First-principles data

crystal & space group & case & theory & remark & energy of formation [eV/atom] \\
\hline
V$_{2}$Pd$_{5}$ & C2/c & - & HSE & doubtful: it includes the strain energy of another functional's geometry & -0.38 \\
ScSiSe$_{3}$ & R-3 & sheet, 1-layer & MACE-MPA-0+D3(BJ) (machine-learned potential) & - & -1.03 \\